AlN(10-10), with one F on each top Al and one H on each top N, surface Al atom (bonded to F and 3 N, and to N of the adsorbate; 1.2 Å below the adsorbate-free surface's top heavy atom) beside intact adsorbed Hf(NMe2)4, coverage 1.08 per nm²; PBEsol ΔSCF on r²SCAN+rVV10 geometries (remark: its lab check passed, but had no case like this); Al 2p3/2 relative binding energy (substrate line set to zero): 0.67 eV
clean amorphous Al2O3, surface Al atom (bonded to 3 O, and to Cl of the adsorbate; 0.2 Å below the adsorbate-free surface's top heavy atom) beside intact adsorbed AlCl3, coverage 0.90 per nm²; PBEsol ΔSCF on r²SCAN+rVV10 geometries (remark: its lab check passed, but had no case like this; one small patch, and a learned potential made the glass; partly dissociated, with a bond stretched by over 18%; a bond of the surface opens); Al 2p3/2 relative binding energy (substrate line set to zero): 0.47 eV